Within HSEsol, a free-standing 2D crystal of Mo1 O6 W1 is found to have a theoretical minimum direct band gap of 1.841 eV.